Simulation summary

Cl atom elimination from MgCl(NiPr<sub>2</sub>) upon gas-phase electron capture to leave the Mg(NiPr<sub>2</sub>)⁻ anion; r²SCAN-D4//ωB97X-D3(BJ) (remark: not checked against measurements); thermodynamic threshold (T = 0 K) 4.00 eV